First-principles data

We ran SevenNet-l3i5 (machine-learned potential) on Ta$_2$NbN$_3$ (R32) ((10$\bar{1}$0) in-plane biaxial strain of +1.6%) (remark: without LO-TO splitting) and found that its highest zone-center phonon is 542 cm⁻¹.

When Pb$_2$CGe (P$\bar{4}$m2) is calculated with PBEsol+SOC (remark: doubtful: it includes the strain energy of another functional's geometry), the formation energy is 1.04 eV per atom.

When HfSn$_3$O$_8$ (C2/m) ((001) in-plane biaxial strain of +0.8%) is calculated with GGA-PBE, the calculated smallest direct gap is 1.886 eV.

We ran rev-vdW-DF2 on WVSe$_3$Te (P3m1) (keeping the WMoSe$_3$Te lattice) and found that its mean distance to the nearest neighbour is 2.553 Å and its mean distance from the V site to its 6 nearest neighbours is 2.544 Å.

When RhAl3 (R-3m) is calculated with r²SCAN, the calculated band gap is 0.00 eV.

We ran revPBE+D3(BJ) on PbGeAs$_2$ (R3m) and found that its lowest optical phonon at the zone centre (negative if imaginary) is 31.03 cm⁻¹.

When MnCo (Pm$\bar{3}$m) is calculated with GGA-PBE, the volume is 11.6 Å³ per atom.

We ran GGA-PBE on GeSi$_9$ (R3m) (under uniaxial strain of -2% in the [1$\bar{1}$00] direction) (remark: doubtful: the gap is so narrow that the bands may be inverted) and found that its electron effective mass is 0.28 electron masses.